| Crystal | Symmetry | Case | Theory | Result |
|---|---|---|---|---|
| ScAuSi | F-43m | - | PET-OMat-S+D3(BJ) (machine-learned potential) | isotropic average of the lattice thermal conductivity tensor at room temperature 11.07 W/m-K; average κL at room temperature (isotopically pure) 11.15 W/m-K |
| L12 Ni3Ge | - | under uniaxial strain of +2.4% in the [111] direction | DFT (PBEsol) | ρλ along the c-axis 27.47 10⁻¹⁶ Ω m²; energy relative to the unstrained structure 5.803 meV per atom; σ_uniaxial (tensile > 0) 6.913 GPa |